Calculated properties

HSE06 on r2SCAN geometries (VASP) run on hexagonal SiC (carborundum) (P6₃mc, no. 186), aluminum occupying the silicon site at a triple Shockley fault with (5,3) stacking on the (0001) plane, 4H host, Zhdanov sequence running toward the Si-terminated surface, -1 charge state, energy zero at its bulk hexagonal site on the polar SF's lower-energy side (remark: not checked against measurements; uncertain by about 0.01 eV from the potential step across the fault) finished: E_site (cubic stacking, 0.9 Å from the fault midplane toward the anion face) = 0.134 eV, relative energy of the site with local hexagonal stacking 1.6 Å from the fault midplane on the cation-face side = 0.065 eV
LAK ΔSCF on r2SCAN geometries run on amorphous InGaZnO4 of low density (5.53 g/cm³), Ga atom (neighbours O at 1.81, 1.84, 1.86 and 1.89 Å; nearest metal Zn at 3.12 Å), defect-free, quenched sample 8 (remark: not checked against measurements; a learned potential made the glass) finished: core-electron binding energy shift ΔCEBE of Ga 2p from the Ga mean in the defect-free film = 0.30 eV
r2SCAN+rVV10 run on layered hexagonal (held flat) Al0.67Sc0.33N with Y on 8.33% of the cation sites, clamped to the wurtzite phase's (0001) plane at +2% biaxial strain, one quasi-random Al28Sc16Y4N48 cell finished: effective coordination number around Al = 3.9, average bond distance of Al to its bonded neighbors = 1.926 Å, effective coordination number around Sc = 4.5, average bond distance of Sc to its bonded neighbors = 2.088 Å, effective coordination number around Y = 4.7, average bond distance of Y to its bonded neighbors = 2.202 Å
r2SCAN+rVV10 run on polar orthorhombic (Pca21) HfO2, clamped to the polar phase's (011) plane at +3% biaxial strain, in its own lowest orientation finished: average Bader charge of Hf = 2.73 e, average Bader charge of O = -1.37 e
transition-state theory on ωB97M-V//r2SCAN+rVV10 run on a-Al₂O₃ with a surface OH coverage of 7.2 per nm², MoO2Cl2 adsorbed on a full inhibitor layer of hexamethyldisilazane (bound by SiMe3(NHSiMe3) + H* → SiC3H9* + SiC3H11N; 2.7 per nm²), slab cell with a surface area of 1.11 nm² (remark: not checked against measurements; one patch of a glass that a learned potential made; the slab has a lower form; with estimated vibrations) finished: common logarithm of k_des in s⁻¹ for the molecularly adsorbed species leaving intact at 250 °C = 12.7
DFT (PBEsol) run on 6-atom W cluster on α-cristobalite SiO₂(101) with 4.9 F per 100 Å², lowest total energy among the structures sampled, no cluster-surface reaction (remark: the same calculation in r2SCAN+rVV10 missed its lab check; a much lower form may have been missed; rests on an intact structure that is metastable against reacting with the surface) finished: fragmentation energy, N → 4 + 2 atoms, both fragments adsorbed = 8.32 eV
rev-vdW-DF2//r2SCAN+rVV10 run on amorphous Si3N4 with 4.3 NH2 and 4.3 NH per nm², reaction RuO4 → RuO4* (in which the surface's Si-N bond parts) at a full inhibitor layer of 1,2,4-triazole (bound by triazole + NH2* → C2H2N3* + NH3; 3.4 per nm²), 1.16 nm² cell (remark: not checked against measurements; a structure isn't fully relaxed; from a constrained structure, not a true saddle; its edge-sharing tetrahedra may be unusually reactive; one patch of a glass that a learned potential made; the slab has a lower form) finished: apparent barrier (transition state vs. separated reactants) = 2.85 eV, reaction barrier from the adsorbed state = 3.33 eV, ΔE‡ shift of the TS level by the inhibitor (inhibited − uninhibited, best site on each) = 2.52 eV
PBE0-D3(BJ)/SMD//B3LYP-D4 run on aqueous oxidation of the Si-Si bond of SiH(OH)-SiH2 in the ring SiH(OH)(SiH2)4 (a cluster model of amorphous silicon) by H2O2, explicit solvation by 3 extra waters, 1 molar etchant, oxidation in more than one elementary step (remark: this method missed its lab check) finished: Gibbs free energy of activation ΔG‡ at 25 °C for the greatest climb from the reactants or any previously reached minimum = 72.4 kJ mol⁻¹, log10 of the pseudo-first-order Eyring rate constant per bond in s⁻¹ at 25 °C and 1 mol/L etchant = 0.1